Simulation summary

Within HISS, Mg_Hf in monoclinic HfO2 (P21/c) (total spin moment of 1 μB in the -1 charge state and 0 μB in the -2 charge state) (remark: one charge is never the lowest (negative U); this method missed its lab check) is found to have a (−/2−) defect level above the top of the valence band of 1.64 eV and a (−/2−) defect level below the bottom of the conduction band of 4.94 eV.
As on Si's site next to a vacancy of C in 4H-SiC (P63mc) (on the hexagonal site of C and the hexagonal site of Si, net spin 0 μB at charge +1 and 1 μB at charge 0) was studied in HISS (remark: this method missed its lab check), where its (+/0) defect level above the top of the valence band equals 2.35 eV and its (+/0) defect level below the bottom of the conduction band equals 1.33 eV.
Within r2SCAN+rVV10 + SOC, vanadium on Mo's site beside a vacancy of Te in free-standing monolayer 2H-MoTe2 (remark: such values missed their lab check) is found to have a (−/2−) defect level above the top of the valence band of 1.29 eV, a (−/2−) defect level below the bottom of the conduction band of -0.25 eV and an absolute (-1/-2) transition level (vacuum level = 0) of -3.65 eV.
Within HSE06, the C_O–C_O pair in bixbyite In2O3 (Ia-3) (most stable geometry for each charge state) (remark: not checked against measurements) is found to have a (4+/2+) defect level above the top of the valence band of 1.54 eV, a pressure coefficient of the energy separation from the VBM up to the (+4/+2) level of -38 meV/GPa and a pressure coefficient of EC − ε(+4/+2) of 75 meV/GPa.
W on Zr's site in monoclinic ZrO2 (P21/c) (net spin 1 μB at charge +1 and 2 μB at charge 0) was studied in DD-r2SCAN, where its (+/0) defect level above the top of the valence band equals 3.79 eV and its (+/0) defect level below the bottom of the conduction band equals 2.22 eV.
Within HSE06, Re on Ga's site in InGaZnO4 (P2/m) (with its cations ordered, net spin 1 μB at charge +3 and 2 μB at charge +2) is found to have a (3+/2+) defect level above the top of the valence band of 1.17 eV and a (3+/2+) defect level below the bottom of the conduction band of 1.85 eV.
Within DD-PBE0 on r2SCAN geometries, interstitially incorporated Bi in amorphous Si3N4 (ground-state site in each structural model, averaged over models) (remark: not checked against measurements; a learned potential made the glass; the guest binds to a flaw of the glass in some cells) is found to have a (3+/2+) defect level above the top of the valence band of 1.86 eV, a (2+/+) defect level above the top of the valence band of 2.08 eV and a (+/−) defect level above the top of the valence band of 2.88 eV.
Si_i in monoclinic B4C (Cm) was studied in G₀W₀@r2SCAN + r2SCAN relaxation energies (remark: a lower state may be missing; the guest may have taken a host atom's site; an unsure finite-size correction; the host's gap may be too narrow; not converged with the cell's size; not checked against measurements), where its (2+/0) defect level above the top of the valence band equals 0.86 eV.
Within HSE06, substitutional Ru on the S site in freestanding 2H-MoS2 monolayer (remark: a charge is only barely stable; such values missed their lab check) is found to have a (0/−) defect level above the top of the valence band of 2.19 eV, a (0/−) defect level below the bottom of the conduction band of 0.03 eV and an absolute (0/-1) transition level (vacuum level = 0) of -4.18 eV.
Re on Si's site in α-quartz SiO2 (P3221) (in its lowest form at each charge) was studied in HSE06 (remark: not checked against measurements), where its (2+/+) defect level above the top of the valence band equals 1.55 eV, its pressure coefficient of the energy separation from the VBM up to the (+2/+1) level equals 36 meV/GPa and its pressure coefficient of EC − ε(+2/+1) equals 69 meV/GPa.
Within DD-r2SCAN, P_O in α-Al2O3 (most stable geometry for each charge state) (remark: not checked against measurements) is found to have a (0/−) defect level above the top of the valence band of 5.63 eV, a pressure coefficient of the energy separation from the VBM up to the (0/-1) level of 18 meV/GPa and a pressure coefficient of EC − ε(0/-1) of 33 meV/GPa.
Co_i in B4 ZnO was studied in HSE06 (remark: a lower state may be missing; less sure for a partly filled d or f shell; the host's gap may be too narrow; this method missed its lab check), where its (2+/+) defect level above the top of the valence band equals 2.36 eV and its (2+/+) defect level below the bottom of the conduction band equals 0.19 eV.
Within r2SCAN+rVV10, Cl on Se's site beside Cl on Se's site in the same plane in free-standing monolayer 2H-WSe2 (remark: such values missed their lab check) is found to have a (0/−) defect level above the top of the valence band of 1.63 eV, a (0/−) defect level below the bottom of the conduction band of 0.08 eV and an absolute (0/-1) transition level (vacuum level = 0) of -3.72 eV.
Ni_C in diamond (C) was studied in G₀W₀@r2SCAN + r2SCAN relaxation energies (remark: less sure for a partly filled d or f shell; the host's gap may be too narrow; a doubtful quasiparticle; not converged with the cell's size; not checked against measurements), where its (+/0) defect level above the top of the valence band equals 2.01 eV.
Within r2SCAN, an interstitial In impurity in carbon-doped silicon oxide (SiCOH) with 2 CH3 per 3 Si (ground-state site in each structural model, averaged over models) (remark: not checked against measurements; the glass is a bond-switching model; inside a band) is found to have a (2+/+) defect level above the top of the valence band of -0.49 eV.
Experimentally, GaN (P63mc) has a defect level below the conduction band of 59 meV (for S, donor, S on N site, near sulfide-treated surface) and a defect level below the conduction band of 48 meV (for S, donor, S-implanted and annealed, uncertainty 10 meV, temperature-dependent Hall). Within DD-RSH-CAM + a hydrogenic model with r2SCAN's band mass, S_N in wurtzite GaN (P63mc) (remark: this method missed its lab check) is found to have a (+/0) defect level above the top of the valence band of 3.61 eV and a (+/0) defect level below the bottom of the conduction band of 0.03 eV.
In-site C in free-standing InSe single layer was studied in r2SCAN+rVV10 + SOC (remark: such values missed their lab check), where its (+/0) defect level above the top of the valence band equals 0.96 eV, its (+/0) defect level below the bottom of the conduction band equals 1.08 eV, its absolute (+1/0) transition level (vacuum level = 0) equals -5.28 eV, its (0/−) defect level above the top of the valence band equals 1.72 eV, its (0/−) defect level below the bottom of the conduction band equals 0.32 eV and its absolute (0/-1) transition level (vacuum level = 0) equals -4.52 eV.
In on W's site in 2H-WS2 (P63/mmc) was studied in G₀W₀@r2SCAN + r2SCAN+rVV10 relaxation energies (remark: not converged with the cell's size; not checked against measurements), where its (−/2−) defect level above the top of the valence band equals 1.10 eV.
Within DD-r2SCAN, Ir_Si in beta-Si3N4 (most stable geometry for each charge state) (remark: the spin is unsure; not checked against measurements) is found to have a (0/−) defect level above the top of the valence band of 3.25 eV, a pressure coefficient of the energy separation from the VBM up to the (0/-1) level of 16 meV/GPa and a pressure coefficient of EC − ε(0/-1) of -2 meV/GPa.
Within DD-RSH-CAM, Zn_Ga in monoclinic ordered Ga0.125Al0.875N (Cm) (chemically ordered alloy) (remark: a lower state may be missing; this method missed its lab check) is found to have a (+/0) defect level above the top of the valence band of 0.63 eV, a (+/0) defect level below the bottom of the conduction band of 5.36 eV, a (0/−) defect level above the top of the valence band of 1.45 eV and a (0/−) defect level below the bottom of the conduction band of 4.54 eV.
Within HSE06, Cr_i in zinc-blende AlAs (F-43m) (remark: a lower state may be missing; less sure for a partly filled d or f shell; a charge may not be stable; this method missed its lab check) is found to have a (2+/+) defect level above the top of the valence band of 0.01 eV and a (2+/+) defect level below the bottom of the conduction band of 2.08 eV.
Within r2SCAN with HSE06 band edges, Cl on As's site in CuAu-ordered GaAlAs2 (P-4m2) (an ordered alloy) is found to have a (2+/0) defect level above the top of the valence band of 1.24 eV and a (2+/0) defect level below the bottom of the conduction band of 0.61 eV.
In on Sn's site in rutile SnO2 (P42/mnm) was studied in DD-RSH-CAM (remark: a lower state may be missing; the host's gap may be too wide; this method missed its lab check), where its (0/−) defect level above the top of the valence band equals 1.78 eV and its (0/−) defect level below the bottom of the conduction band equals 2.36 eV.
Na on As's site in monoclinic As2Se3 (P21/c) (on the 4e site with 3 Se neighbours at a mean 2.42 Å) was studied in DD-RSH-CAM, where its (2+/0) defect level above the top of the valence band equals 0.60 eV, its (2+/0) defect level below the bottom of the conduction band equals 1.59 eV, its (0/2−) defect level above the top of the valence band equals 1.43 eV and its (0/2−) defect level below the bottom of the conduction band equals 0.76 eV.